compound; system; theory; remark; result
Hf-terminated CrB-type HfAl(010) with a flat, clean surface; cut with its top layer 1.00 Å above the next (Al) layer, primitive surface cell; r2SCAN + Boltzmann transport; this method missed its lab check on pure metals; "complement of the specularity parameter, 1 - p (0 for specular scattering) 0.078; surface-scattering contribution to the resistivity–thickness product per surface, thick-film limit, averaged over current directions 1.51 μΩ cm nm; excess resistivity × film thickness per surface, thick-film limit, for current flow along [100] 0.36 μΩ cm nm; excess resistivity × film thickness per surface, thick-film limit, for current flow along [001] 2.65 μΩ cm nm; diffuse fraction (1 − p) for the unrelaxed atomic positions, 0 for mirror-like reflection 0.060; Δρ·d per surface, thick-film limit, p = 0 19.24 μΩ cm nm"
amorphous InGaZnO4 with a low mass density of 5.24 g cm⁻³; "O atom (bonded to 2 In and 1 Ga; 2.91 Å from the defect) at an O vacancy (charge 0; the missing O was bonded to 2 Ga and 1 Zn; nearest metals Ga at 1.4 Å, Ga at 1.6 Å, Zn at 2.2 Å, Ga at 3.3 Å and In at 3.3 Å)"; r2SCAN; "such values missed their lab check; a learned potential made the glass"; "¹⁷O quadrupolar coupling constant C_Q 5.94 MHz; EFG asymmetry parameter η 0.23"